DFT results

With one-shot HSE06 on r2SCAN+rVV10 orbitals and geometries, we obtain for a free-standing (001) film of 10 cation layers cut from rutile (P42/mnm) TiO2 (at -2% biaxial strain, bare) (remark: not checked against measurements; one-shot gaps come out too wide in this compound; the k-mesh can miss a band edge) an electron affinity E_ea of the termination with the higher vacuum energy of 2.88 eV, an electron affinity relative to the lower of the film's two vacuum levels of 2.87 eV and a computed energy gap (counting any surface states) of 4.21 eV. With r2SCAN+rVV10, we obtain for a free-standing (111) film of 5 cation layers cut from monoclinic (P21/c) Hf0.5Zr0.5O2 (Hf and Zr in alternate planes, with 3 H2O taken up on each face per 49 Å² cell) (remark: not checked against measurements; sensitive to the arrangement of H; the k-mesh can miss a band edge) an electron affinity (EA) from the bulk conduction band minimum, higher-vacuum-level face of 2.46 eV and a depth of the bulk conduction band minimum below vacuum on the lower-vacuum-level side of 2.42 eV. With HSE06 on r2SCAN+rVV10 geometries, we obtain for a free-standing (100) slab of antipolar orthorhombic (Pbca) ZrO₂ with 6 cation layers (indexed in a 10.1 × 5.3 × 5.1 Å basis, double-sided replacement of oxygen with NH, 1 per side per 27 Å² cell) (remark: not checked against measurements; sensitive to the arrangement of H; the k-mesh can miss a band edge) a mean electron affinity χ of the two faces, referenced to the bulk conduction band minimum of 2.20 eV. With r2SCAN+rVV10, we obtain for a free-standing (111) slab of cubic (Fm-3m) HfO₂ with 5 cation layers (at +1.5% biaxial strain, bare, held to its symmetry) (remark: not checked against measurements; keeps its phase only while its symmetry is held; the k-mesh can miss a band edge) a mean electron affinity χ of the two faces, referenced to the bulk conduction band minimum of 2.80 eV. With HSE06 on r2SCAN+rVV10 geometries, we obtain for a free-standing (110) film of 5 cation layers cut from zinc blende (F-43m) AlN (orientation given in the axes of a 4.4 × 4.4 × 4.4 Å cell, both faces clean) (remark: not checked against measurements; the k-mesh can miss a band edge) a mean electron affinity χ of the two faces, referenced to the bulk conduction band minimum of 2.49 eV. Calculations on a free-standing (110) film of 7 cation layers cut from zinc blende (F-43m) GaN (orientation given in the axes of a 4.5 × 4.5 × 4.5 Å cell, both faces clean) with r2SCAN+rVV10 (remark: not checked against measurements; the k-mesh can miss a band edge) yield a mean electron affinity χ of the two faces, referenced to the bulk conduction band minimum of 4.07 eV. With r2SCAN+rVV10, we obtain for a freestanding rutile-type SnO₂ (P42/mnm) nanosheet with (100) faces and a thickness of 2 cation layers (clean slab) (remark: not checked against measurements; the k-mesh can miss a band edge) a mean electron affinity χ of the two faces, referenced to the bulk conduction band minimum of 6.44 eV. With one-shot HSE06 on r2SCAN+rVV10 orbitals and geometries, we obtain for an unsupported ultrathin film of alpha-phase Al₂O₃ (corundum, R-3c) consisting of 8 cation layers parallel to (0001) (indexing cell 4.8 Å × 4.8 Å × 13.0 Å, H₂O uptake of 3 per 20 Å² per side) (remark: not checked against measurements; the lowest empty level may be a vacuum state; sensitive to the arrangement of H; the k-mesh can miss a band edge) a mean electron affinity of the two faces of 0.65 eV and a computed energy gap (counting any surface states) of 5.69 eV.